Simulation summary

compound  space group  theory  result
BaLa2(Te3O8)(TeO3)2  C2/c  r2SCAN  formation energy -2.01 eV/atom
Cu1 Pb1 Y1  P63mc  r2SCAN  elastic modulus c11 149 GPa; elastic modulus c12 59.1 GPa; elastic modulus c13 41.0 GPa; elastic modulus c33 120 GPa; elastic modulus c44 60.5 GPa
Cs3 Np1 S8 Sm3  R-3m  r²SCAN+rVV10  conduction-band effective mass 4.20 m0
Cd2(BO3)(OH)·H2O  P1  r2SCAN  electron effective mass along a direction 10° from [111] 0.39 m0; electron effective mass along a direction 23° from [1−11] 0.40 m0; electron effective mass along a direction 6° from [10−1] 0.46 m0